Simulation summary

PdSeO3 (palladium(II) selenite), v_{Se}[0] center in a sheet, 40 atoms per supercell
functional: r²SCAN
remark: doubtful
ionization potential: 5.55 eV

rhombohedral Sc4Pt2AuAg [#166]
functional: MACE-MPA-0 (machine-learned potential)
VRH shear modulus G: 35.47 GPa
VRH-averaged elastic modulus E: 95.22 GPa
elastic stiffness coefficient c11: 153.5 GPa
elastic stiffness coefficient c12: 79.00 GPa
elastic stiffness coefficient c13: 72.47 GPa
elastic stiffness coefficient c33: 149.8 GPa